Simulation summary

DFT-PBEsol run on Mn₃Si [Fm3̄m], uniaxial [111] strain of -1% (remark: doubtful) finished: net magnetic moment μ = 0.27 μB per atom